With HSE06 on r2SCAN geometries, we obtain for a Ga atom (bonded to 5 O at 1.83 to 2.09 Å) in amorphous form of InGaZnO4 (non-defective cell, melt-quench realization 8) (remark: such values missed their lab check; a learned potential made the glass) a ⁷¹Ga C_Q of -12.0 MHz.